DFT results

We ran r2SCAN+U on TlSr₂FeO₅ in Cmc2₁, #36 and found that its nearest-neighbour Fe–O distance is 1.86 angstrom, its nearest-neighbour Tl–O distance is 2.25 angstrom and its nearest-neighbour Sr–O distance is 2.54 angstrom. When Pm6NiBr10 in P-1 is calculated with r2SCAN+rVV10, the nearest-neighbour Pm–Ni distance is 2.69 angstrom and the nearest-neighbour Pm–Br distance is 2.87 angstrom.